RPBE run on sigma-9 (114)[1-10] symmetric tilt grain boundary in bcc W containing Ta, one solute atom per 0.85 nm² (remark: the same calculation in r2SCAN missed its lab check) finished: energy change on moving the solute from a substitutional site in bulk W to the most stable segregation site = -0.62 eV